{"formula": "clean TiN(100) with adsorbed Cr(CO)₆", "case": "molecular adsorption, coverage 0.86 nm⁻²", "xc": "vdW-DF2", "minimum C-Ti distance between adsorbate C and surface Ti [Å]": 2.20}